Computed values

Compound; Case; Functional; Remark; Result
α-phase Ga2O3 (R-3c) where Sb occupies 1.56% of the Ga sites, dopant density 6.5 × 10²⁰ cm⁻³; periodic array of neutral dopants, at the undoped r2SCAN lattice, no spin-orbit coupling; r2SCAN meta-GGA; not checked against measurements; "VBM shift upon doping, with host-core alignment -0.009 eV; remaining spectral weight at the top of the valence band 98 %; projection of the VBM state onto Sb 0.1 %"
γ-InSe (R3m) with Br on 6.25% of the Se sites (1.1×10²¹ cm⁻³); bulk layered crystal, periodic array of neutral dopants, site beside 3 In (in its layer's upper half, along z), at the undoped r2SCAN+rVV10 lattice, site symmetry 3m, no spin-orbit coupling; LAK on r2SCAN+rVV10 geometries; "not checked against measurements; another form is close in energy, and other methods may prefer it; its carriers are neither clearly free nor bound"; "VBM shift upon doping, with host-core alignment -0.103 eV; remaining spectral weight at the top of the valence band 96 %; projection of the VBM state onto Br 1.8 %; exchange splitting of the valence band maximum (minority minus majority spin) 0.028 eV"
cubic SrTiO3 (Pm-3m) with Si on 6.25% of the Ti sites (1.0×10²¹ cm⁻³); periodic array of neutral dopants, at the undoped r2SCAN lattice, no spin-orbit coupling; LAK on r2SCAN geometries; not checked against measurements; "VBM shift upon doping, with host-core alignment 0.063 eV; remaining spectral weight at the top of the valence band 98 %; projection of the VBM state onto Si 0.0 %; ΔEC on doping (host-core aligned) 0.025 eV; unfolded weight at the conduction band edge Ec 90 %; Si share of the CB edge 0.1 %"
Sn-doped AlN (P63mc, 6.25% of Al sites substituted, 3.0×10²¹ cm⁻³); periodic array of neutral dopants, at the undoped r2SCAN lattice, no spin-orbit coupling; r2SCAN meta-GGA; "not checked against measurements; its carriers are neither clearly free nor bound"; "VBM shift upon doping, with host-core alignment -0.033 eV; remaining spectral weight at the top of the valence band 89 %; projection of the VBM state onto Sn 1.8 %; exchange splitting of the valence band maximum (minority minus majority spin) 0.072 eV"
Si3Ge (P-4m2) doped with indium to 3.8×10²⁰ cm⁻³ (3.12% of the germanium sites); ordered alloy, periodic array of neutral dopants, at the undoped r2SCAN lattice, no spin-orbit coupling; HSE06 on r2SCAN geometries; not checked against measurements; "VBM shift upon doping, with host-core alignment 0.156 eV; remaining spectral weight at the top of the valence band 82 %; projection of the VBM state onto In 6.5 %; ΔEC on doping (host-core aligned) 0.026 eV; unfolded weight at the conduction band edge Ec 98 %; In share of the CB edge 1.0 %"
InAs (F-43m) with F on 3.12% of the As sites (5.6×10²⁰ cm⁻³); periodic array of neutral dopants, at the undoped r2SCAN+rVV10 lattice, site symmetry mm2, no spin-orbit coupling; LAK on r2SCAN geometries; not checked against measurements; "VBM shift upon doping, with host-core alignment -0.067 eV; remaining spectral weight at the top of the valence band 87 %; projection of the VBM state onto F 0.3 %; ΔEC on doping (host-core aligned) 0.246 eV; unfolded weight at the conduction band edge Ec 77 %; F share of the CB edge 0.3 %"
Y-doped InP (F-43m, 6.1×10²⁰ cm⁻³, 3.12% of In sites substituted); periodic array of neutral dopants, at the undoped r2SCAN+rVV10 lattice, no spin-orbit coupling; r2SCAN meta-GGA; not checked against measurements; "VBM shift upon doping, with host-core alignment -0.061 eV; remaining spectral weight at the top of the valence band 97 %; projection of the VBM state onto Y 2.0 %; ΔEC on doping (host-core aligned) 0.054 eV; unfolded weight at the conduction band edge Ec 95 %; Y share of the CB edge 0.2 %"
crystalline InGaZnO4 (R3m) at a substitutional Y doping level of 1.4×10²¹/cm³ (Ga-site fraction 11.1%); crystal with Ga and Zn in separate layers, periodic array of neutral dopants, at the undoped r2SCAN lattice, no spin-orbit coupling; TASK on r2SCAN geometries; not checked against measurements; "VBM shift upon doping, with host-core alignment 0.018 eV; remaining spectral weight at the top of the valence band 97 %; projection of the VBM state onto Y 0.3 %; ΔEC on doping (host-core aligned) 0.138 eV; unfolded weight at the conduction band edge Ec 94 %; Y share of the CB edge 1.1 %"